Simulation summary

single layer of MoS2, recoil ejection of S from the surface, individual trajectory of sulfur recoiling perpendicularly outward from the very top of the slab, initial kinetic energy 6.535 eV, 3 S–Mo bonds to the surface, 0 K, 1.40 nm² cell
functional: r²SCAN molecular dynamics
displacement of S along the outward surface normal after 8.77 fs: 0.53 Å
displacement of S along the outward surface normal after 19.62 fs: 1.05 Å
displacement of S along the outward surface normal after 35.22 fs: 1.57 Å
displacement of S along the outward surface normal after 55.25 fs: 2.01 Å
displacement of S along the outward surface normal after 84.97 fs: 2.53 Å

Ru in P63/mmc, free-standing 0.95 nm thick (11-20) film, 7 atomic layers
functional: r2SCAN
remark: magnetic here, unlike the bulk, perhaps spuriously
optimized spacing between layers 1 and 2, counted from the top surface: 1.260 Å
optimized spacing between layers 2 and 3, counted from the top surface: 1.340 Å
optimized spacing between layers 3 and 4, counted from the top surface: 1.369 Å

amorphous Al2O3, reaction Al-O + NH3 → Al-NH2 + H-O of one molecule with one Al-O bond, at one 1.91 Å bond picked as typical, with the attacked Al bonded to 5 O, and the leaving O to 4 Al at angles of 91°, 92° and 156° to the bond
functional: transition-state theory on r²SCAN+rVV10
remark: not checked against measurements; a learned potential made the glass; other bonds change too; may be several orders of magnitude too high; the search is unsure in glasses with a metal; rough, as the saddle's unstable mode wasn't resolved; the attacked bond doesn't fully break; no tunnelling or back reaction
log₁₀ k_eff (effective rate per bond in s⁻¹, equilibrium with 1 bar gas, 25 °C): -36.8

N3 Ta4 in I4/mmm, interstitial nickel atom, ordered alloy
functional: optB86b-vdW on r²SCAN geometries
remark: not checked against measurements
E_sol(Ni) vs. bulk Ni: 2.17 eV

wurtzite AlN alloyed with Ga at 83.3% of the cation sites, stress-free, one Ga40Al8N48 SQS, homogeneous ferroelectric reversal along the path through the layered-hexagonal nonpolar reference
functional: HSE06 on r²SCAN+rVV10 geometries
calculated band-gap energy (at the transition state): 3.01 eV

Rh in place of one Si atom in the top plane of the Si-terminated C54-TiSi2(111) surface, axes a < b < c
functional: rev-vdW-DF2
remark: the clean surface is partly reconstructed
vertical position of Rh above the clean surface's outermost atoms: -0.13 Å
off-centre displacement of the rhodium atom: 0.22 Å
shortest Rh–Si distance: 2.28 Å
shortest Rh–Ti distance: 2.55 Å
AIM atomic charge q_Rh: -1.17 e
maximum host-atom displacement: 0.25 Å

In9 La11 Ni4 in Cmmm, r2SCAN cell and atomic positions, with b > a > c
functional: LAK + Boltzmann transport with a constant mean free path
remark: the same calculation in r2SCAN missed its lab check; the mean Hall coefficient's sign depends on the scattering that is assumed; may not be converged; so anisotropic that a polycrystal's value can lie far from the mean
295 K ordinary Hall coeff. (low field, B along a, − for electrons, + for holes): -0.792 ×10⁻¹⁰ m³/C
weak-field ordinary Hall coefficient at 295 K with the magnetic field along the b axis: -3.34 ×10⁻¹⁰ m³/C
initial slope dρ_H/dB of the ordinary Hall resistivity at 295 K for B ∥ c (negative if electron-like): 18.4 ×10⁻¹⁰ m³/C
orientationally averaged weak-field ordinary Hall coefficient at 295 K: 4.77 ×10⁻¹⁰ m³/C

α-quartz SiO2, phosphorus at the silicon position paired with an oxygen interstitial, q = +1, point group C1
functional: PBEsol at r²SCAN's lattice
average P–O bond length over 4 bonds to the defect P: 1.546 Å
length of the defect's O-O bond: 1.463 Å

CHCNH2 on the Ni/Si-terminated (111) surface of NiSi
functional: rev-vdW-DF2
ΔZPE of adsorption: 0.12 eV
net Bader charge of the adsorbate: -1.39 e
ΔWF on adsorption, 1.16 nm² per adsorbate: -1.17 eV
highest-frequency harmonic mode of the adsorbate: 3526 cm⁻¹

amorphous indium-zinc oxide (1:1 In:Zn), O atom (bonded to 2 In and 2 Zn at 1.92 to 2.49 Å), quenched, defect-free, sample ID 3
functional: r2SCAN
remark: such values missed their lab check; a learned potential made the glass
¹⁷O NMR quadrupolar coupling parameter C_Q: 1.52 MHz
quadrupole asymmetry parameter η: 0.50

an isolated pair of neutral Ag and Re atoms, lowest electronic state found, spin-unrestricted
functional: scalar-relativistic r²SCAN
total spin squared ⟨S²⟩ at an interatomic distance of 1.5 Å: 6.01
total spin squared ⟨S²⟩ at an interatomic distance of 1.6 Å: 6.02
total spin squared ⟨S²⟩ at an interatomic distance of 1.8 Å: 12.03
total spin squared ⟨S²⟩ at an interatomic distance of 2 Å: 12.04
total spin squared ⟨S²⟩ at an interatomic distance of 2.2 Å: 12.03
total spin squared ⟨S²⟩ at an interatomic distance of 2.4 Å: 12.03

amorphous In-Ga-Zn oxide (In:Ga:Zn = 5:1:3), O atom (bonded to 2 In and 2 Zn; 2.88 Å from the defect) at an O vacancy (charge 0; the missing O was bonded to 3 In and 1 Zn; nearest metals In at 1.7 Å, In at 1.8 Å, In at 2.7 Å, Zn at 2.7 Å and In at 3.6 Å)
functional: LAK on r²SCAN geometries
remark: such values missed their lab check; a learned potential made the glass
¹⁷O NMR quadrupolar coupling parameter C_Q: 2.55 MHz

wurtzite AlN with Be on 4.17% of the cation sites and Hf on 4.17% of the cation sites, stress-free, one quasi-random Al44Be2Hf2N48 cell, uniform polarization reversal through the layered hexagonal structure
functional: HSE06 on r²SCAN+rVV10 geometries
calculated band-gap energy (at the transition state): 4.29 eV

MAX-phase Mo2GaC, r2SCAN lattice parameters and atomic positions
functional: r²SCAN+SOC + Boltzmann transport with a constant mean free path
remark: not checked against measurements
Δρ⊥/ρ0 (orbital, averaged over three axes, Bλ = 100 T·nm): 2.2 %
Δρ⊥/ρ0 (orbital, averaged over three axes, Bλ = 1000 T·nm): 56 %
longitudinal orbital MR (three-axis average, field × mean free path = 100 T nm): 0.22 %
longitudinal orbital MR (three-axis average, field × mean free path = 1000 T nm): 4.4 %

single F atom inserted into amorphous WSi2, average over simulation cells
functional: r²SCAN on a learned potential's geometries
remark: an unconverged hop may be higher; a learned potential made the glass
mean hop length along the easiest endless path: 1.2 Å

clean copper (111) surface, reaction HfCp(NMe2)3 → C11H22HfN3* + H* (by C-H scission; HfCp(NMe2)3 = (cyclopentadienyl)tris(dimethylamido)hafnium) at a full inhibitor layer of 1,3-dimethylimidazol-2-ylidene (bound by IMe → C5H7N2* + ½ H2; 3.4 per nm²), lateral cell area 1.48 nm², under 10 Pa of gas
functional: transition-state theory on optB88-vdW//r²SCAN+rVV10
remark: not checked against measurements; a product has no bond to the surface, and might desorb; assumes that the H is carried off; the inhibitors move aside, over an unknown barrier; with estimated vibrations
log10 of the site-normalised net rate (s⁻¹) at 150 °C, parallel reactions not considered: -13.3
log10 of the site-normalised net rate (s⁻¹) at 250 °C, parallel reactions not considered: -11.3
log10 of the site-normalised net rate (s⁻¹) at 350 °C, parallel reactions not considered: -9.9

non-crystalline In–Ga–Zn oxide with [In]:[Ga]:[Zn] = 5:1:6, In atom (bonded to 5 O; 2.95 Å from the defect) at interstitial H (charge -1; as H on metal; nearest metals Zn at 1.7 Å, Zn at 1.8 Å, In at 2.6 Å, In at 2.9 Å and Ga at 3.0 Å)
functional: LAK on r²SCAN geometries
remark: such values missed their lab check, which had only other elements; a learned potential made the glass; usually not the lowest form at this charge
C_Q(¹¹⁵In): 325 MHz

5-cation-layer free-standing (111) slab of cubic P-43m HfO2, at -6% biaxial strain, bare, held to its symmetry
functional: r²SCAN on r²SCAN+rVV10 geometries
remark: not checked against measurements
excess energy of the equally strained parent bulk over the zero-strain bulk monoclinic polymorph (P21/c): 338.3 meV per cation

gaseous MoMeCl3, name: trichloro(methyl)molybdenum
functional: ωB97X-D3(BJ)
ZPE: 1.072 eV
lowest harmonic frequency: 93 cm⁻¹
highest normal-mode frequency (harmonic): 3134 cm⁻¹

gaseous NBr3, name: nitrogen tribromide
functional: ωB97M-V//ωB97X-D3(BJ)
remark: not checked against measurements
adiabatic ionization energy (AIE): 8.99 eV
vertical electron affinity (VEA): 1.54 eV
electron affinity E(optimized neutral) − E(optimized anion): 2.43 eV

La2CCl in R-3m, r2SCAN structure
functional: HSE06
(ρ₀λ)_a, constant mean free path: 15.7 ×10⁻¹⁶ Ω m²
resistivity–mean free path product for transport along c, constant-λ approximation: 93.1 ×10⁻¹⁶ Ω m²
product of bulk resistivity and electron mean free path ρ0λ (constant λ, conductivity averaged over directions): 21.8 ×10⁻¹⁶ Ω m²

gaseous SiMe(SH)⁺, doublet, cation of: methyl(sulfanyl)silicon
functional: ωB97X-D3(BJ)
ZPE: 1.259 eV
lowest harmonic frequency: 40 cm⁻¹
highest normal-mode frequency (harmonic): 3174 cm⁻¹

adsorbate-free Ir(111), N atom (in C2H6N; bonded to 2 C, and to 2 Ir of the surface) of the adsorbed product of the step SiMe3* → SiMe2* + Me* (earlier: SiMe3(NMe2) dissociates at its bond to NMe2), 0.98 nm⁻² coverage
functional: PBEsol ΔSCF on r²SCAN+rVV10 geometries
remark: not checked against measurements; the product may have lower forms
N 1s binding energy plus the adsorbate-free surface's work function, minus the 1s binding energy of N bonded to 2 C and one Si in gas-phase Me3SiNMe2: 0.69 eV

zinc-blende GaP in F-43m, N on P's site, neutral
functional: PBEsol (partly with r²SCAN force constants) + T-matrix and Boltzmann transport
remark: the same calculation in r2SCAN missed its lab check
defect concentration at which κ_latt(300 K) is 10% below its defect-free value: 2.4e+19 per cm³
defect concentration at which κ_latt(300 K) is 50% below its defect-free value: 3.9e+20 per cm³